Computed values

According to DFT (r2SCAN), MnMg3Se4 (P2/c) has a maximum sphere-projected spin moment of 4.45 μB.
According to r2SCAN+U, Cr2YSr3O8 (P1) has a maximum sphere-projected spin moment of 2.28 μB.
According to DFT (r2SCAN), ReYbBa2O6 (Fm-3m) has a maximum sphere-projected spin moment of 0.68 μB.
According to r2SCAN+U, SnIn2FeO6 (P1) has a maximum sphere-projected spin moment of 3.42 μB.
According to r2SCAN+rVV10, CrFeSe4 (C2/m) has a maximum sphere-projected spin moment of 2.67 μB.
At the DFT (r2SCAN) level, Ga6Mn6Y (Imm2) shows a maximum sphere-projected spin moment of 3.37 μB and a ΔE (lowest non-altermagnetic order minus lowest altermagnetic order) of -54 meV per magnetic atom.
According to r2SCAN+U, FeCuYRaO5 (P4mm) has a maximum sphere-projected spin moment of 3.71 μB.
According to r2SCAN+U+rVV10, MnAgKI4 (I-4) has a maximum sphere-projected spin moment of 4.56 μB.